Relaxed structures from a DFT study of C on Sb's site at the Al core of the 30° Shockley partial in AlSb (F-43m)

They can include metastable forms and reference structures, such as a clean host or a free molecule. Learned potentials proposed many of the starting structures, and made any amorphous part.

The defect in the dipole's cell (Al288CSb287, charge -1), relaxed in r2SCAN:
576
Lattice="23.3494 -21.4254 1.0394 22.1577 21.4254 -0.9375 0 0 17.4789" pbc="T T T"
Sb 13.612 10.26 -0.4
Al 31.348 11.035 -0.269
Al 16.157 11.144 -0.263
Sb 18.744 6.689 -0.212
Sb 26.393 6.671 -0.153
Sb 33.826 6.759 -0.223
Al 28.941 7.539 -0.177
Al 21.28 7.563 -0.176
Sb 21.242 10.238 -0.191
Sb 28.816 10.206 -0.229
Al 23.772 11.117 -0.183
Sb 16.181 13.828 -0.232
Al 18.725 14.706 -0.156
Al 26.286 14.675 -0.178
Sb 23.889 3.111 -0.089
Al 18.808 4.015 -0.139
Al 26.409 3.999 -0.111
Sb 23.764 13.794 -0.146
Sb 18.788 17.382 -0.062
Sb 26.304 17.353 -0.096
Al 24.012 0.439 0.043
Al 16.574 0.456 0.049
Al 21.329 18.283 -0.036
Sb 14.12 -0.494 0.138
Al 14.142 -3.18 0.303
Al 29.27 -3.106 0.251
Sb 31.908 -7.551 0.422
Sb 34.455 -3.888 0.417
Al 11.688 -6.889 0.508
Al 34.439 -6.593 0.525
Sb 11.714 -4.254 0.512
Sb 9.159 -7.711 0.667
Al 6.651 -3.168 0.772
Al 37.005 -3.011 0.915
Sb 6.699 -0.47 0.933
Al 4.25 0.478 1.045
Sb 44.892 -0.46 1.168
Al 42.39 0.454 1.237
Sb 4.606 3.138 1.32
Sb 37.148 -0.339 1.373
Al 7.174 4.01 1.394
Sb 7.232 6.692 1.495
Al 37.535 4.124 1.616
Al 9.786 7.555 1.7
Sb 12.441 3.075 1.826
Sb 37.462 6.772 1.78
Al 12.343 11.186 1.76
Sb 35.007 3.419 1.91
Sb 14.916 6.689 1.867
Sb 32.614 10.121 1.9
Sb 17.434 10.254 1.935
Sb 10.439 -0.677 1.998
Al 14.971 4.009 1.952
Al 30.181 4.022 2.029
Sb 22.549 6.673 2.016
Sb 30.257 6.69 2.008
Al 25.08 7.549 2.008
Al 17.457 7.575 1.959
Sb 25.029 10.224 1.997
Al 19.972 11.132 1.991
Al 27.554 11.097 1.962
Sb 19.982 13.81 2.031
Sb 27.532 13.772 1.988
Al 22.513 14.696 2.049
Sb 32.749 -0.411 2.121
Sb 20.082 3.116 2.069
Sb 27.674 3.115 2.075
Al 22.608 3.999 2.081
Sb 22.562 17.373 2.142
Al 25.088 18.275 2.117
Sb 25.316 -0.453 2.223
Al 20.24 0.446 2.245
Al 27.831 0.448 2.188
Sb 17.733 -0.453 2.293
Al 12.822 0.446 2.253
Al 32.881 7.424 2.327
Sb 20.387 -18.292 2.398
Al 22.906 -17.391 2.36
Sb 22.968 -14.714 2.446
Sb 22.929 -4.016 2.377
Al 17.874 -3.129 2.406
Al 25.452 -3.123 2.382
Al 25.5 -13.825 2.454
Sb 17.947 -11.148 2.542
Sb 25.537 -11.145 2.484
Al 20.464 -10.26 2.491
Al 28.07 -10.253 2.531
Sb 20.458 -7.585 2.469
Sb 28.071 -7.573 2.501
Al 22.98 -6.691 2.451
Sb 15.376 -4.043 2.503
Sb 30.57 -3.988 2.479
Al 33.092 -3.036 2.534
Al 17.845 -13.815 2.554
Al 15.413 -6.723 2.557
Al 30.604 -6.668 2.581
Al 10.403 -3.293 2.621
Al 35.017 0.846 2.63
Sb 33.163 -11.171 2.689
Al 12.92 -10.31 2.704
Sb 12.92 -7.643 2.718
Sb 35.713 -7.539 2.74
Al 7.89 -6.782 2.841
Sb 7.892 -4.112 2.905
Al 38.26 -6.669 2.978
Al 8.163 0.45 3.003
Sb 38.311 -3.984 3.07
Al 40.881 -3.127 3.17
Sb 3.079 -0.466 3.239
Al 0.585 0.457 3.302
Sb 41.128 -0.459 3.399
Al 38.631 0.44 3.504
Sb 8.5 3.08 3.563
Sb 38.773 3.133 3.748
Al 11.077 3.914 3.943
Sb 11.074 6.62 3.916
Al 35.766 7.425 3.911
Al 33.875 4.772 4.006
C 33.839 6.795 3.989
Al 13.611 7.561 4.028
Sb 13.612 10.258 3.97
Al 31.349 11.115 4.033
Al 28.874 7.533 4.131
Sb 28.826 10.217 4.124
Al 16.153 11.151 4.107
Sb 16.171 13.838 4.136
Sb 16.259 3.116 4.178
Sb 31.552 3.248 4.171
Al 18.797 4.005 4.235
Al 26.397 3.996 4.248
Sb 18.736 6.681 4.159
Sb 26.344 6.669 4.191
Al 21.273 7.561 4.194
Sb 21.24 10.238 4.178
Al 23.77 11.12 4.184
Sb 23.773 13.799 4.222
Al 18.716 14.707 4.218
Al 26.299 14.686 4.189
Al 31.583 0.531 4.328
Sb 23.881 3.106 4.274
Sb 18.769 17.384 4.317
Sb 26.346 17.369 4.271
Al 21.308 18.283 4.34
Sb 21.535 -0.463 4.417
Sb 29.079 -0.399 4.413
Al 24.041 0.435 4.395
Al 16.41 0.45 4.445
Sb 24.157 -18.29 4.538
Al 19.119 -17.394 4.597
Al 26.694 -17.388 4.552
Sb 26.768 -14.71 4.641
Al 21.695 -13.823 4.635
Sb 24.26 -7.572 4.643
Sb 19.137 -4.045 4.586
Sb 26.749 -3.996 4.588
Al 21.648 -3.138 4.551
Al 29.277 -3.073 4.628
Sb 13.88 -0.471 4.563
Sb 19.174 -14.716 4.675
Al 29.31 -13.822 4.709
Sb 21.738 -11.144 4.667
Sb 29.354 -11.137 4.728
Al 16.632 -10.346 4.734
Al 24.263 -10.251 4.664
Sb 16.661 -7.652 4.721
Al 19.173 -6.728 4.654
Al 26.79 -6.676 4.67
Al 14.099 -3.144 4.675
Sb 14.127 -11.312 4.832
Al 31.895 -10.241 4.848
Sb 31.915 -7.545 4.789
Sb 34.48 -3.884 4.778
Al 11.629 -6.704 4.88
Al 34.448 -6.591 4.889
Sb 11.592 -4.004 4.894
Sb 9.14 -7.639 5.013
Al 6.717 -3.173 5.138
Sb 6.977 -0.485 5.245
Al 35.084 0.844 5.224
Al 37.051 -3.047 5.26
Al 4.447 0.448 5.377
Sb 44.812 -0.459 5.561
Al 42.311 0.456 5.637
Sb 37.381 -0.41 5.712
Sb 4.635 3.124 5.679
Al 7.192 4.002 5.744
Al 32.896 7.424 5.678
Sb 7.243 6.686 5.853
Sb 37.478 6.765 5.934
Sb 35.044 3.397 6.03
Al 37.573 4.112 5.964
Al 9.791 7.554 6.063
Sb 32.616 10.116 6.131
Al 12.343 11.186 6.129
Sb 12.4 3.049 6.219
Sb 14.903 6.67 6.242
Sb 30.271 6.699 6.229
Al 14.948 3.984 6.331
Al 30.168 4.035 6.306
Al 17.447 7.565 6.329
Sb 17.43 10.247 6.301
Al 27.554 11.092 6.309
Sb 20.088 3.117 6.435
Sb 27.665 3.12 6.434
Al 22.613 4 6.449
Sb 22.548 6.673 6.386
Al 25.078 7.548 6.373
Sb 25.028 10.223 6.363
Al 19.97 11.127 6.36
Sb 19.984 13.805 6.396
Sb 27.526 13.766 6.361
Al 22.515 14.695 6.414
Sb 32.978 -0.344 6.479
Sb 22.569 17.373 6.5
Al 25.095 18.28 6.473
Sb 17.762 -0.459 6.593
Sb 25.283 -0.455 6.607
Al 20.263 0.446 6.575
Al 27.785 0.451 6.575
Al 22.891 -17.39 6.731
Sb 22.925 -4.017 6.75
Sb 20.367 -18.291 6.768
Sb 22.961 -14.712 6.811
Al 17.857 -13.808 6.831
Al 25.492 -13.816 6.823
Sb 20.456 -7.582 6.841
Al 22.977 -6.692 6.821
Sb 15.379 -4.05 6.839
Sb 30.599 -3.964 6.841
Al 17.876 -3.133 6.757
Al 25.447 -3.124 6.752
Al 12.665 0.427 6.806
Sb 17.949 -11.141 6.906
Sb 25.538 -11.137 6.851
Al 20.466 -10.257 6.853
Al 28.073 -10.245 6.901
Sb 28.082 -7.562 6.868
Al 15.419 -6.728 6.902
Al 30.618 -6.651 6.946
Al 33.128 -2.999 6.884
Al 12.921 -10.311 6.985
Sb 12.923 -7.647 7.003
Sb 33.165 -11.173 7.056
Sb 35.71 -7.54 7.111
Al 7.883 -6.792 7.221
Al 10.376 -3.288 7.197
Sb 7.87 -4.126 7.316
Al 38.256 -6.672 7.357
Sb 38.299 -3.988 7.46
Sb 3.122 -0.458 7.531
Al 40.864 -3.122 7.553
Al 0.621 0.458 7.616
Al 8.002 0.478 7.561
Sb 10.371 -0.669 7.814
Sb 41.044 -0.447 7.819
Al 38.535 0.49 7.959
Sb 8.46 3.111 7.955
Sb 38.761 3.159 8.132
Sb 33.827 6.751 8.187
Al 36.344 7.589 8.214
Al 11.054 3.929 8.326
Al 33.882 4.094 8.322
Sb 11.064 6.63 8.29
Sb 13.612 10.258 8.339
Al 31.351 11.03 8.337
Al 28.939 7.535 8.427
Al 13.607 7.562 8.4
Sb 16.281 3.116 8.545
Sb 31.401 3.155 8.513
Sb 18.742 6.69 8.529
Sb 26.389 6.673 8.534
Sb 21.241 10.239 8.549
Sb 28.82 10.203 8.478
Al 16.157 11.142 8.476
Sb 16.181 13.826 8.502
Al 31.609 0.499 8.615
Sb 23.887 3.112 8.645
Al 18.807 4.016 8.6
Al 26.407 4.002 8.613
Al 21.278 7.564 8.564
Al 23.771 11.118 8.551
Sb 23.762 13.794 8.593
Al 18.725 14.704 8.584
Al 26.285 14.675 8.557
Sb 26.303 17.353 8.645
Sb 29.103 -0.44 8.743
Sb 18.789 17.38 8.676
Al 21.33 18.284 8.705
Sb 21.496 -0.449 8.796
Al 24.011 0.44 8.775
Al 16.574 0.456 8.786
Sb 24.165 -18.29 8.896
Al 26.703 -17.391 8.907
Al 21.647 -3.122 8.921
Sb 14.119 -0.494 8.875
Al 19.118 -17.388 8.97
Sb 19.137 -14.709 9.01
Sb 26.769 -14.713 9
Al 21.674 -13.826 8.992
Sb 21.733 -11.148 9.032
Al 24.259 -10.257 9.032
Sb 24.258 -7.579 9.01
Al 19.188 -6.692 9.025
Al 26.787 -6.687 9.037
Sb 19.133 -4.015 8.957
Sb 26.742 -4.011 8.953
Al 14.142 -3.18 9.037
Al 29.271 -3.105 8.989
Al 29.314 -13.834 9.072
Sb 29.353 -11.147 9.095
Al 16.686 -10.263 9.101
Sb 16.676 -7.587 9.093
Sb 14.179 -11.154 9.183
Al 31.893 -10.248 9.215
Sb 31.909 -7.552 9.158
Al 11.688 -6.889 9.235
Sb 11.713 -4.254 9.247
Sb 34.463 -3.894 9.151
Al 34.441 -6.598 9.261
Sb 9.159 -7.714 9.352
Al 6.65 -3.167 9.514
Al 37.023 -3.05 9.651
Sb 6.698 -0.47 9.676
Al 4.248 0.478 9.787
Sb 44.892 -0.459 9.906
Al 42.389 0.454 9.97
Sb 37.188 -0.393 10.109
Sb 4.602 3.138 10.06
Al 7.171 4.009 10.135
Sb 7.228 6.691 10.236
Al 37.567 4.084 10.359
Sb 37.597 6.743 10.397
Al 9.782 7.552 10.441
Sb 35.06 3.269 10.534
Al 32.616 7.598 10.467
Al 12.341 11.181 10.5
Sb 12.442 3.074 10.566
Sb 14.919 6.689 10.609
Sb 32.583 10.257 10.555
Sb 10.439 -0.68 10.739
Al 14.972 4.009 10.692
Al 30.177 4 10.729
Sb 22.566 6.675 10.748
Sb 30.121 6.674 10.66
Al 25.102 7.549 10.726
Al 17.461 7.576 10.702
Sb 25.038 10.222 10.728
Sb 17.435 10.255 10.676
Al 19.975 11.131 10.733
Al 27.563 11.091 10.677
Sb 27.538 13.765 10.719
Sb 20.087 3.121 10.807
Sb 27.666 3.11 10.805
Al 22.615 4.002 10.818
Sb 19.982 13.809 10.772
Al 22.515 14.694 10.791
Sb 32.737 -0.445 10.856
Al 27.818 0.44 10.918
Sb 22.562 17.372 10.884
Al 25.089 18.273 10.859
Sb 25.306 -0.456 10.958
Sb 17.735 -0.447 11.031
Al 12.822 0.444 10.993
Al 20.244 0.451 10.981
Sb 20.383 -18.29 11.129
Al 22.903 -17.391 11.095
Sb 22.928 -4.014 11.114
Al 17.878 -3.122 11.143
Al 25.45 -3.126 11.118
Sb 22.953 -14.714 11.17
Al 17.946 -13.81 11.242
Al 25.489 -13.828 11.186
Sb 25.531 -11.149 11.22
Al 20.478 -10.252 11.223
Sb 20.465 -7.577 11.205
Sb 28.066 -7.582 11.238
Al 22.984 -6.689 11.187
Sb 15.379 -4.034 11.239
Sb 30.563 -4.006 11.216
Sb 17.964 -11.138 11.272
Al 28.066 -10.261 11.268
Al 15.42 -6.711 11.29
Al 30.599 -6.682 11.318
Al 33.089 -3.065 11.269
Sb 33.161 -11.175 11.428
Al 12.946 -10.303 11.405
Sb 12.925 -7.636 11.449
Al 10.405 -3.298 11.358
Al 35.048 0.736 11.359
Sb 35.713 -7.546 11.479
Al 7.9 -6.806 11.558
Sb 7.899 -4.131 11.636
Al 38.264 -6.69 11.72
Al 8.164 0.445 11.746
Sb 38.322 -4.011 11.811
Al 40.885 -3.136 11.911
Sb 3.076 -0.467 11.98
Al 0.582 0.458 12.042
Sb 41.146 -0.467 12.14
Al 38.647 0.408 12.246
Sb 8.498 3.076 12.303
Sb 38.792 3.106 12.493
Al 36.353 7.602 12.609
Al 11.076 3.911 12.683
Al 33.874 4.181 12.745
Sb 11.073 6.618 12.655
Sb 33.815 6.819 12.732
Sb 13.611 10.257 12.711
Al 13.611 7.56 12.768
Al 31.331 11.11 12.772
Sb 16.264 3.119 12.918
Sb 31.43 3.108 12.912
Sb 18.751 6.684 12.9
Sb 26.35 6.669 12.927
Al 21.295 7.56 12.935
Al 28.871 7.555 12.863
Sb 21.25 10.237 12.918
Sb 28.816 10.225 12.862
Al 16.154 11.147 12.85
Al 23.783 11.115 12.923
Sb 16.171 13.833 12.884
Al 26.308 14.677 12.927
Sb 23.888 3.112 13.013
Al 18.803 4.008 12.974
Al 26.405 3.996 12.987
Sb 23.781 13.795 12.961
Al 18.715 14.705 12.96
Sb 26.351 17.36 13.01
Sb 29.021 -0.459 13.15
Al 24.045 0.441 13.135
Al 31.522 0.417 13.068
Sb 18.768 17.382 13.062
Al 21.307 18.282 13.081
Sb 21.54 -0.451 13.156
Al 16.413 0.453 13.185
Sb 24.151 -18.288 13.277
Al 19.133 -17.397 13.338
Al 26.69 -17.39 13.293
Sb 19.15 -4.018 13.325
Sb 26.728 -4.022 13.327
Al 21.66 -3.123 13.291
Sb 13.883 -0.47 13.303
Sb 19.19 -14.718 13.416
Sb 26.754 -14.711 13.381
Al 21.706 -13.826 13.376
Al 29.3 -13.826 13.449
Sb 21.736 -11.147 13.407
Al 24.26 -10.258 13.403
Sb 24.252 -7.582 13.382
Al 19.205 -6.693 13.393
Al 26.781 -6.696 13.409
Al 14.101 -3.143 13.415
Al 29.254 -3.119 13.367
Sb 29.348 -11.142 13.468
Al 16.712 -10.261 13.472
Sb 16.695 -7.589 13.46
Sb 31.911 -7.553 13.529
Sb 34.479 -3.898 13.519
Sb 14.21 -11.166 13.569
Al 31.891 -10.248 13.587
Al 11.635 -6.711 13.619
Al 34.447 -6.602 13.628
Sb 11.595 -4.009 13.633
Sb 9.143 -7.644 13.749
Al 6.726 -3.195 13.877
Al 37.062 -3.084 14.001
Sb 6.979 -0.5 13.984
Al 35.11 0.737 13.975
Al 4.449 0.442 14.117
Sb 44.812 -0.46 14.304
Al 42.312 0.456 14.384
Sb 4.635 3.119 14.418
Sb 37.423 -0.46 14.46
Al 7.19 4 14.483
Sb 7.239 6.685 14.591
Al 37.596 4.088 14.699
Sb 37.605 6.746 14.782
Al 9.788 7.553 14.802
Sb 35.107 3.248 14.889
Al 12.341 11.186 14.87
Sb 12.402 3.048 14.959
Sb 14.907 6.67 14.981
Al 32.613 7.609 15.02
Sb 17.433 10.246 15.042
Sb 32.579 10.266 14.961
Al 14.95 3.985 15.071
Al 30.166 4.002 15.088
Sb 22.57 6.675 15.133
Sb 30.116 6.677 15.055
Al 25.106 7.547 15.132
Al 17.452 7.564 15.067
Sb 25.037 10.22 15.109
Al 19.974 11.125 15.099
Al 27.562 11.088 15.069
Sb 19.987 13.804 15.136
Sb 27.532 13.76 15.106
Sb 32.958 -0.382 15.213
Sb 20.094 3.121 15.176
Sb 27.656 3.109 15.18
Al 22.621 4.001 15.192
Al 22.519 14.692 15.152
Sb 22.571 17.371 15.24
Al 25.098 18.276 15.21
Sb 17.766 -0.453 15.334
Al 27.775 0.438 15.322
Al 20.267 0.451 15.317
Sb 25.274 -0.46 15.35
Sb 20.368 -18.29 15.516
Al 22.892 -17.389 15.475
Sb 22.924 -4.017 15.492
Al 17.881 -3.127 15.499
Al 25.444 -3.129 15.494
Al 12.667 0.426 15.546
Sb 22.95 -14.712 15.566
Al 17.952 -13.807 15.623
Al 25.484 -13.819 15.569
Sb 25.533 -11.141 15.594
Al 20.479 -10.252 15.599
Al 28.069 -10.252 15.643
Sb 20.463 -7.577 15.584
Sb 28.075 -7.572 15.609
Al 15.425 -6.716 15.648
Al 22.982 -6.691 15.563
Sb 15.382 -4.041 15.581
Sb 30.586 -3.984 15.582
Al 33.117 -3.029 15.626
Sb 17.965 -11.135 15.654
Sb 12.928 -7.642 15.749
Al 30.611 -6.666 15.687
Sb 33.163 -11.174 15.796
Al 12.944 -10.306 15.763
Sb 35.707 -7.541 15.855
Al 10.379 -3.294 15.937
Al 7.896 -6.817 15.979
Al 38.254 -6.675 16.106
Sb 7.878 -4.146 16.061
Sb 38.294 -3.991 16.219
Al 40.859 -3.122 16.296
Sb 3.123 -0.461 16.27
Al 8.004 0.475 16.297
Al 0.623 0.457 16.358
Sb 10.372 -0.673 16.55
Sb 41.044 -0.446 16.566
Al 38.537 0.495 16.713
Sb 8.461 3.108 16.692
Sb 38.764 3.166 16.888
Sb 11.065 6.631 17.027
Al 36.338 7.587 17.004
Al 11.054 3.929 17.064
Al 33.881 4.101 17.112
Al 13.607 7.563 17.137
Sb 16.281 3.116 17.284
Sb 31.405 3.151 17.285
Al 31.609 0.494 17.355
Sb 21.497 -0.449 17.54
Sb 29.103 -0.442 17.485
Sb 24.167 -18.291 17.638
Al 26.705 -17.393 17.647
Al 19.12 -17.384 17.723
Sb 26.771 -14.714 17.741
Sb 19.133 -4.016 17.699
Sb 26.741 -4.012 17.695
Al 21.647 -3.122 17.664
Sb 19.143 -14.708 17.827
Al 21.676 -13.826 17.765
Al 29.315 -13.834 17.812
Sb 21.733 -11.148 17.783
Sb 29.353 -11.147 17.836
Al 16.685 -10.265 17.847
Al 24.259 -10.257 17.778
Sb 16.675 -7.589 17.836
Sb 24.257 -7.58 17.754
Al 19.187 -6.693 17.766
Al 26.787 -6.688 17.779
Sb 14.178 -11.156 17.955
Al 31.893 -10.247 17.956
